La3Pd2In3 [C2/m] / r2SCAN / permittivity at 633 nm (ε1): -5.7 / permittivity at 633 nm (ε2): 20
LaNiPdSbAs [P4/nmm] / r2SCAN / reflectance (450 nm): 44 % / reflectance (550 nm): 45 % / reflectance (633 nm): 46 % / reflectance (650 nm): 47 %
Sc3Ni4Ga2 [C2/m] / r2SCAN / plasma frequency: 3.53 eV / rms Fermi velocity: 3.57 ×10⁵ m/s / resistivity times mean free path: 15.5 ×10⁻¹⁶ Ω m² / lowest plasma frequency: 2.57 eV / highest plasma frequency: 4.53 eV / resistivity times mean free path along best axis: 10.3 ×10⁻¹⁶ Ω m²
NbV3Ga2 [C2/m] / r2SCAN / absorption of a small sphere in water (400 to 700 nm): 11 μm²/μm³ / absorption of a small sphere in water (700 to 1350 nm): 4.1 μm²/μm³
Na4Ca2TiAs4 [Cc] / r2SCAN+rVV10 / formation energy: -0.97 eV/atom
LiAgPd2F8 [Cmmm] / r2SCAN / electron effective mass: 1.90 m_e
CdFe2AsO4 [C2/c] / r2SCAN+U / electron density of states mass: 0.68 m_e / effective density of conduction states at 300 K: 1.4e+19 per cm³ / distance to the next conduction band of its spin: 1.03 eV / hole mass: 0.20 m_e / hole density of states mass: 0.78 m_e / effective density of valence states at 300 K: 1.7e+19 per cm³
CeVAsO [P4/nmm] / r2SCAN / formation energy: -2.10 eV/atom